r²SCAN gives Co2Sn2Ge (P-3m1) a density of 8.80 g/cm³, an energy above competing phases of 205 meV/atom, a cohesive energy of 3.81 eV/atom and a states at Fermi level of 0.46 per eV per atom. r2SCAN+rVV10 gives Gd4O5 (I4cm) a volume of 17.4 Å³ per atom. r²SCAN predicts that Fe2Pd3Si (P4/mmm) has a shear modulus of 53 GPa and a Young's modulus of 145 GPa. r²SCAN predicts that Ba₃NiTe₄ (No. 63) has a density of 5.27 g/cm³, an energy above competing phases of 38 meV/atom, a cohesive energy of 4.08 eV/atom and a states at Fermi level of 0.26 per eV per atom.